{"formula": "Al1 Au3 Ge4 Sr2", "sg": "#115", "xc": "vdW-DF3-opt1", "volume [Å³ per atom]": 21}
{"formula": "MnFe2Ni", "sg": "P4/mmm", "case": "+1.6% biaxial strain in the (001) plane", "xc": "MACE-MPA-0 (machine-learned potential)", "volume [Å³ per atom]": 11}